At the r2SCAN level, Mn2FeGa (I4/mmm) shows a modulus of rigidity (G) of 52 GPa and a Young's modulus of 134 GPa.

At the r²SCAN+U level, Mn4O3(SO4) (P1, no. 1) shows a modulus of rigidity (G) of 11 GPa and a Young's modulus of 30 GPa.

At the r²SCAN+rVV10 level, MnS2 (R-3m, no. 166) shows a modulus of rigidity (G) of 23 GPa and a Young's modulus of 57 GPa.

According to r2SCAN, Ce2YPaO8 (I-4m2, no. 119) has a modulus of rigidity (G) of 84 GPa and a Young's modulus of 221 GPa.

According to r2SCAN, Hf8N7 (P-3m1, no. 164) has a modulus of rigidity (G) of 149 GPa and a Young's modulus of 374 GPa.

According to r2SCAN, Ca5Pd3N5 (P4/mmm, no. 123) has a modulus of rigidity (G) of 52 GPa and a Young's modulus of 131 GPa.

According to r²SCAN+U, Mg3V2O5 (C2/m, no. 12) has a modulus of rigidity (G) of 124 GPa and a Young's modulus of 300 GPa.

At the r²SCAN+rVV10 level, ThTe2I2 (P-1, no. 2) shows a modulus of rigidity (G) of 9 GPa and a Young's modulus of 23 GPa.

At the PBEsol level, FrK2As (Fm-3m) shows a modulus of rigidity (G) of 7 GPa and a Young's modulus of 19 GPa.

At the r2SCAN level, TlZn2AuO4 (R-3m, no. 166) shows a modulus of rigidity (G) of 30 GPa and a Young's modulus of 84 GPa.

According to r2SCAN, NbNiSi (P-62m, no. 189) has a modulus of rigidity (G) of 120 GPa and a Young's modulus of 303 GPa.

According to PBEsol, CaLaNi6Cu4 (P6/mmm, no. 191) has a modulus of rigidity (G) of 63 GPa and a Young's modulus of 164 GPa.

At the r2SCAN level, SrYMgZr2N5 (R3m, no. 160) shows a modulus of rigidity (G) of 112 GPa and a Young's modulus of 275 GPa.

At the r2SCAN level, δ-K3AlF6 shows a modulus of rigidity (G) of 14 GPa and a Young's modulus of 38 GPa.

According to r2SCAN, Li2MgTi3Sb2Te3 (R3m, no. 160) has a modulus of rigidity (G) of 30 GPa and a Young's modulus of 76 GPa.

At the r2SCAN level, Mn3PdP4 (P21/m, no. 11) shows a modulus of rigidity (G) of 86 GPa and a Young's modulus of 208 GPa.

According to r2SCAN, FeNiAl2 (P4/mmm, no. 123) has a modulus of rigidity (G) of 101 GPa and a Young's modulus of 245 GPa.

At the LAK level, Zn3Si7P6 (I-43m, no. 217) shows a modulus of rigidity (G) of 66 GPa and a Young's modulus of 161 GPa.

According to r²SCAN+rVV10, wurtzite InP (P63mc, no. 186) has a modulus of rigidity (G) of 33 GPa and a Young's modulus of 86 GPa. Measurements on InP (F-43m) find a shear modulus of 34 GPa and a Young's modulus of 95 GPa (polycrystal).

At the r²SCAN+U level, MnB4O7 (Pmn21, no. 31) shows a modulus of rigidity (G) of 98 GPa and a Young's modulus of 233 GPa.

At the r2SCAN level, Cs5CBr4 (P-1) shows a modulus of rigidity (G) of 7 GPa and a Young's modulus of 17 GPa.

At the r2SCAN level, Ti4B2N (P21/m) shows a modulus of rigidity (G) of 144 GPa and a Young's modulus of 346 GPa.

At the r2SCAN level, rock-salt ScAs (Fm-3m) (no spin) shows a modulus of rigidity (G) of 61.4 GPa and a Young's modulus of 151 GPa.

According to r2SCAN, ZnSc2S4 (Imma, no. 74) has a modulus of rigidity (G) of 37 GPa and a Young's modulus of 92 GPa.